{"formula": "fragmentation of surface-bound SiH(CH3)3 into surface-bound SiH(CH3)2 and CH3 on the (0001) face of ruthenium initially covered by 5.9 CH3/nm²", "case": "periodic surface cell of 1.02 square nanometres", "xc": "RPBE//rev-vdW-DF2", "remark": "only an estimate, as no saddle converged; the clean surface's value is doubtful", "ΔΔE_TS (covered − clean, each vs. gas phase) [eV]": -0.13}
{"formula": "the reaction RhH(CO)4* → Rh(CO)4* + H* on Rh(111) precovered with 7.9 CO per nm²", "case": "1.01 nm² cell", "xc": "optB88-vdW//rev-vdW-DF2", "remark": "the same calculation in rev-vdW-DF2 missed its lab check on clean surfaces' barriers; the clean surface was searched harder than the layer; only an estimate, as no saddle converged; the clean surface's value is doubtful", "ΔΔE_TS (covered − clean, each vs. gas phase) [eV]": 1.06}
{"formula": "SiH3N(CH3)2* dissociation into SiH2N(CH3)2* and H* on Si-terminated NiSi2(111) with 15.6 preadsorbed Ni atoms per nm²", "case": "periodic surface cell of 1.15 square nanometres", "xc": "rev-vdW-DF2", "remark": "this method missed its lab check on clean surfaces' barriers; it binds differently on the clean surface", "ΔΔE_TS (covered − clean, each vs. gas phase) [eV]": -1.18}
{"formula": "reaction AlI3* → AlI2* + I* on Al/Sc-terminated Al3Sc(111) precovered with 2.5 (MeCp) per nm²", "case": "periodic surface cell of 2.03 square nanometres", "xc": "r2SCAN+rVV10//rev-vdW-DF2", "remark": "the same calculation in rev-vdW-DF2 missed its lab check on clean surfaces' barriers; the surface itself rearranges; may include a further rebuilding of the surface; the clean surface's cell may differ in width", "ΔΔE_TS (covered − clean, each vs. gas phase) [eV]": 0.77}
{"formula": "reaction Cu(hfac)2* + H* → Cu(hfac)* + Hhfac* on Al-terminated θ-CuAl2(001) precovered with 10.9 H per nm²", "case": "1.83 nm² cell, Hhfac: hexafluoroacetylacetone (enol), hfac: hexafluoroacetylacetonate", "xc": "optB88-vdW//rev-vdW-DF2", "remark": "the same calculation in rev-vdW-DF2 missed its lab check on clean surfaces' barriers; the surface itself rearranges; the layer rearranges into a higher form than its reference, and a lower one may exist; only an estimate, as no saddle converged; the clean surface's cell may differ in width; it binds differently on the clean surface", "ΔΔE_TS (covered − clean, each vs. gas phase) [eV]": 1.17}
{"formula": "Zn(C2H5)2* → Zn(C2H5)* + C2H5* elementary step on molybdenum (110) with 2.3 acac ligands per square nanometre", "case": "1.75 nm² cell, acac: acetylacetonate", "xc": "rev-vdW-DF2", "remark": "this method missed its lab check on clean surfaces' barriers; the layer has a lower arrangement that the search missed; the clean surface's cell may differ in width", "ΔΔE_TS (covered − clean, each vs. gas phase) [eV]": 0.71}
{"formula": "reaction SiH3Cl* → SiH3* + Cl* on Si-terminated MnP-type RhSi(011) (axes b < a < c) precovered with 4.4 PF3 per nm²", "case": "periodic surface cell of 1.58 square nanometres", "xc": "rev-vdW-DF2", "remark": "this method missed its lab check on clean surfaces' barriers; it binds differently on the clean surface; the clean surface's value is doubtful", "ΔΔE_TS (covered − clean, each vs. gas phase) [eV]": 1.68}
{"formula": "AlH(CH3)2* → AlH(CH3)* + CH3* on Al-terminated Al3Ta(110) with 8.6 CH3 nm⁻² preadsorbed", "case": "periodic surface cell of 1.4 square nanometres", "xc": "rev-vdW-DF2", "remark": "this method missed its lab check on clean surfaces' barriers; the layer has a lower arrangement that the search missed; the surface itself rearranges; the layer rearranges into a higher form than its reference, and a lower one may exist; only an estimate, as no saddle converged; a reactant or product has no intact minimum; it binds differently on the clean surface", "ΔΔE_TS (covered − clean, each vs. gas phase) [eV]": 1.25}